Calculated properties

| Crystal | Space group | Case | Theory | Remark | Result |
|---|---|---|---|---|---|
| gaseous Ir(CO)2(NO) | - | name: dicarbonyl(nitrosyl)iridium | ωB97X-D3(BJ) | - | Hirshfeld charge on the Ir atom 0.01 e; Hirshfeld charge on each carbonyl ligand 0.02 e; Hirshfeld charge on the nitrosyl ligand -0.04 e |
| Cu 6-atom cluster on α-cristobalite SiO$_{2}$(101) with 4.9 Cl per square nanometre | - | lowest form found, unreacted with the surface | r2SCAN+rVV10 | this method missed its lab check | binding energy per atom against isolated adatoms (positive if bound) 2.00 eV; energy to detach one atom as an isolated adatom 2.75 eV; energy per atom relative to the bulk metal 1.84 eV; binding energy per atom against free atoms (positive if bound) 2.30 eV; energy to split into adsorbed clusters of 3 and 3 atoms 3.27 eV |
| reaction Cu(hfac)2(g) + 2 Al(CH3CH(CH2)CH3)3(g) → CuAl2(s) + 3/2 CF3CHCHC(CF3)O(g) + 6 CH3C(CH2)CH3(g) + HCHO(g) + 3/2 CO(g) + 3 HF(g) | - | hfac: hexafluoroacetylacetonate | rev-vdW-DF2 | this method missed its lab check, putting depositions too far uphill | electronic reaction energy 3.98 eV; reaction free energy with each gas at 1 bar (200 °C) -4.53 eV; reaction free energy with each gas at 1 bar (300 °C) -6.15 eV; reaction free energy with each gas at 1 bar (400 °C) -7.77 eV |
| AlN | - | N on the Al site, net spin 1 μB at charge +3 and 0 μB at charge +2, in a metastable form at charge +2 | DD-r2SCAN | - | mass-weighted displacement ΔQ between the charge states (+3/+2) 1.31 amu^½ Å; largest displacement of an atom between the charge states (+3/+2) 0.14 Å |
| atomic F adsorbed on bare diamond(100), with symmetric dimers (2×1) | - | coverage 0.99 per nm² | r2SCAN+rVV10 | - | net Bader charge on the adsorbate -0.67 e; vacuum level shift on adsorption 0.07 eV; magnitude of the adsorbate's Hirshfeld spin moment 0.01 μB |
| thermal ALD of Rh on Rh(111) from RhCl3, then HCOOH | - | doses: 10 Pa for 2 s then 100 Pa for 10 s, with 5 s purges | a mean-field microkinetic model on r2SCAN+rVV10//rev-vdW-DF2 (worse than guessing on published processes) | this model missed its lab check; the slab's lower magnetic state isn't used; self-limited growth | net Rh growth per cycle (200 °C) 1.9 atoms/nm²; net Rh growth per cycle (300 °C) 3.4 atoms/nm² |
| clean W(110) | - | reaction HfCp2Me2 → Hf(C5H5)2Me* + Me* (HfCp2Me2 = bis(cyclopentadienyl)dimethylhafnium) at a full inhibitor layer of 3-hexyne (bound by hexyne → C6H9* + ½ H2; 3.4 per nm²), 1.48 nm² cell, gas at 10 Pa | transition-state theory on optB88-vdW//r2SCAN+rVV10 | not checked against measurements; a product has no bond to the surface, and might desorb; with estimated vibrations | log10 of the reverse rate constant in s⁻¹ (250 °C) -0.6 |
| gas-phase ligand-exchange reaction ZrCl$_{4}$ + SiH$_{2}$Cl$_{2}$ → ZrHCl$_{3}$ + SiHCl$_{3}$ | - | - | transition-state theory with Eckart tunneling on r2SCAN-D4//ωB97X-D3(BJ) | not checked against measurements; a lower saddle may exist | log10 of the rate constant in cm³ molecule⁻¹ s⁻¹ (100 °C, high-pressure limit) -28.9; log10 of the rate constant in cm³ molecule⁻¹ s⁻¹ (200 °C, high-pressure limit) -25.9; log10 of the rate constant in cm³ molecule⁻¹ s⁻¹ (300 °C, high-pressure limit) -23.9; log10 of the rate constant in cm³ molecule⁻¹ s⁻¹ (400 °C, high-pressure limit) -22.5 |
| Al(C$_{2}$H$_{5}$)$_{2}$Cl adspecies on the Al termination of Al$_{3}$Ta(110) | - | - | optB88-vdW//rev-vdW-DF2 | the same calculation in rev-vdW-DF2 missed its lab check; some starts fell apart, so it may be short-lived | adsorption energy (negative if bound) -1.69 eV; formation energy (against Al(s), CH4(g), HCl(g) and H2(g)) -0.19 eV |
| epitaxial Cu strained to the in-plane lattice of Mo(110) | - | 2 monolayers | r2SCAN+rVV10 | - | work function 4.36 eV; shortest distance from the first layer to substrate Mo 2.60 Å; Bader charge per atom of the first layer -0.14 e; magnitude of the top layer's Hirshfeld spin moment per atom 0.00 μB; top layer's d-band centre relative to the Fermi level -2.26 eV |
| amorphous WO3 with 4.1 OH per nm² (a model of tungsten's native oxide) | - | reaction O-H* + Ru(tmm)(CO)3 → O-Ru(CO)3(tmm·H)* (Ru(tmm)(CO)3 = tricarbonyl(trimethylenemethane)ruthenium) at a full inhibitor layer of (dimethylamino)trimethylsilane (bound by SiMe3(NMe2) + H* → SiC3H9* + C2H7N; 2.7 per nm²), 1.46 nm² cell, gas at 10 Pa | transition-state theory on optB88-vdW//r2SCAN+rVV10 | not checked against measurements; a higher saddle may lie on the way; one patch of a glass that a learned potential made; with estimated vibrations | Arrhenius activation energy of the reaction from the adsorbed state (250 °C) 2.87 eV; log10 of the rate constant of the reaction from the adsorbed state in s⁻¹ (250 °C) -14.6; log10 of the reverse rate constant in s⁻¹ (250 °C) 12.3; log10 of the forward rate per site in s⁻¹, ignoring the reverse reaction (250 °C) -23.1 |
| a-TiO$_{2}$ with a surface OH coverage of 4.1 per nm² | - | reaction HfCp(NMe2)3 → Hf(C5H5)(NMe2)2* + NMe2* (HfCp(NMe2)3 = (cyclopentadienyl)tris(dimethylamido)hafnium), 1.46 nm² cell, gas at 10 Pa | transition-state theory on rev-vdW-DF2//r2SCAN+rVV10 | this method missed its lab check on sticking probabilities; a higher saddle may lie on the way; one patch of a glass that a learned potential made; the adsorbed molecule has a nearly broken bond; the product can fall back, so it assumes a further step that takes 1 s; with estimated vibrations | log10 of the net rate per site in s⁻¹, ignoring competing reactions (150 °C) 0.5; log10 of the net rate per site in s⁻¹, ignoring competing reactions (250 °C) -3.1; log10 of the net rate per site in s⁻¹, ignoring competing reactions (350 °C) -5.5; log10 of the net rate per site in s⁻¹, ignoring competing reactions (450 °C) -7.2 |
| OH⁻ + TiF(OH)$_{2}$ fragmentation channel in DEA to gaseous TiF(OH)$_{3}$ | - | - | r2SCAN-D4//ωB97X-D3(BJ) | not checked against measurements | thermochemical threshold energy at 0 K 3.09 eV |
| hexagonal Pd$_{2}$Si | P$\bar{6}$2m | 0.2 at.% excess Si | PBEsol + dilute-defect thermodynamics | the same calculation in r2SCAN missed its lab check on diffusion in compounds; the crystal distorts easily, so it may depend on the cell | effective activation energy at 300 °C of diffusion by the Pd vacancy, formation plus migration (in the basal plane) 1.88 eV; effective activation energy at 300 °C of diffusion by the Pd interstitial, formation plus migration (in the basal plane) 1.45 eV |
| 4H-SiC | - | C-site Al, on the 2b site with 4 Si neighbours at a mean 1.88 Å | G₀W₀@r2SCAN + r2SCAN relaxation energies | a charge may not be stable; an unsure finite-size correction; the host's gap may be too narrow; not converged with the cell's size; not checked against measurements | transition level above valence band (+5/+4) 0.12 eV |
| isolated neutral Al–Nb atom pair | - | lowest electronic state found, relative to the separate atoms | scalar-relativistic ωB97M-V | not checked against measurements | interaction energy (0.5 Å apart) 1061.7 eV; interaction energy (0.6 Å apart) 591.6 eV; interaction energy (0.7 Å apart) 358.2 eV; interaction energy (0.8 Å apart) 232.4 eV; interaction energy (0.9 Å apart) 155.8 eV; interaction energy (1 Å apart) 104.4 eV |
| Be-doped anatase TiO$_{2}$ with 1 Be substituting for Ti and 1 oxygen vacancy per 8 formula units | - | lowest arrangement found, stress-free, space group P1, the ideal anatase cell's axes a ≤ b, single domain at 0 K and fixed strain | PBEsol | the same calculation in r2SCAN+rVV10 missed its lab check | permittivity between fields of ±1 MV/cm (along b) 31.8; polarization induced by 1 MV/cm (along b, in the stiffer sense) 2.71 μC/cm²; energy density stored at 1 MV/cm (along b, in the stiffer sense) 1.34 J/cm³; polarization induced by 1 MV/cm (along b, in the softer sense) 2.74 μC/cm²; energy density stored at 1 MV/cm (along b, in the softer sense) 1.36 J/cm³ |
| orthorhombic BaPdAs$_{2}$ | Cmcm | r2SCAN structure, axes c < a < b | r2SCAN with spin–orbit coupling | - | ballistic conductance per area (across the (001) plane) 0.387 ×10¹⁵ S/m²; ballistic conductance per area (across the (100) plane) 0.321 ×10¹⁵ S/m²; ballistic conductance per area (across the (010) plane) 0.149 ×10¹⁵ S/m²; ballistic conductance per area (across the (110) plane) 0.313 ×10¹⁵ S/m²; ballistic conductance per area (across the (101) plane) 0.380 ×10¹⁵ S/m²; ballistic conductance per area (across the (011) plane) 0.378 ×10¹⁵ S/m² |
| hexagonal Co | P6$_{3}$/mmc | vacancy-trapped boron, ferromagnetic, B next to 12 Co | r2SCAN on rescaled RPBE geometries | not checked against measurements; this functional tends to overestimate metals' moments | binding energy of interstitial B to the vacancy (positive if they attract, without zero-point energy) 1.78 eV; binding energy of interstitial B to the vacancy (positive if they attract, with zero-point energy from RPBE) 1.88 eV |
| bare Cu(111) | - | C atom (bonded to 2 H, C and Ga; one of 3 alike) of intact adsorbed GaEt3, coverage 1.14 per nm² | RPBE ΔSCF on r2SCAN+rVV10 geometries | its lab check passed, but had no case like this | core-level C 1s binding energy (from the Fermi level, calibrated to one measured line) 283.05 eV |
| aqueous conversion of [CaF(OH)(H2O)6] (distorted square antiprismatic, singlet) to [CaF(OH)(H2O)5] (capped trigonal prismatic, singlet) | - | balanced by liquid water | ωB97M-V/SMD//B3LYP-D4 with no outer waters | not checked against measurements | standard Gibbs energy change at 25 °C -9.1 kJ/mol |
| non-crystalline SiBCN with 8 atom % H (represented by Si$_{28}$B$_{24}$N$_{54}$C$_{8}$H$_{10}$) | - | reaction Si-C + H2O → Si-OH + H-C of one molecule with one Si-C bond, at one 1.93 Å bond picked for a low transition state, with the attacked Si bonded to 3 N and 1 C, and the leaving C to 2 B and 2 Si at angles of 95°, 112° and 129° to the bond | transition-state theory on r2SCAN+rVV10 | not checked against measurements; the glass is a bond-switching model; other bonds change too; this glass's gap and easiest reactions may be those of defects; may be several orders of magnitude too high; a higher saddle may lie on the way; no tunnelling or back reaction | log10 of the rate constant in s⁻¹ (once the molecule is beside the bond, 25 °C) 6.1; log10 of the rate per bond in s⁻¹ (in equilibrium with the gas at 1 bar, 25 °C) 6.1 |
| gaseous TiCp2 | - | name: bis(cyclopentadienyl)titanium | binary-encounter-Bethe (BEB) theory on Hartree-Fock orbitals with an ωB97M-V threshold | not checked against measurements; Hartree-Fock's electronic state may differ from DFT's | total electron-impact ionization cross section at 50 eV 26.4 Å²; total electron-impact ionization cross section at 70 eV 27.5 Å²; total electron-impact ionization cross section at 100 eV 26.4 Å²; total electron-impact ionization cross section at 200 eV 20.8 Å²; total electron-impact ionization cross section at 500 eV 12.1 Å²; total electron-impact ionization cross section at 1000 eV 7.35 Å² |
| SiCl₂CH₂CHCH₂* → SiClCH₂CHCH₂* + Cl* on Ni/Si-terminated NiSi(111) | - | - | RPBE//rev-vdW-DF2 | - | activation barrier from the adsorbed reactant 0.16 eV |